DFT results

According to r2SCAN0+SOC, CdO₅Sr₄ [I4/mmm, tetragonal] has a calculated band gap of 4.15 eV. At the optB88-vdW level, Ag₂B [Pnnm, orthorhombic] (lattice parameters set to Pt₂B values) shows a calculated band gap of 0.00 eV. According to HSE06 hybrid DFT, GeMgO₆Te [P312, trigonal] has a calculated band gap of 4.70 eV. According to rev-vdW-DF2, PtS₆SnTi [R3, rhombohedral] (pressure: 8 GPa) has a calculated band gap of 0.00 eV.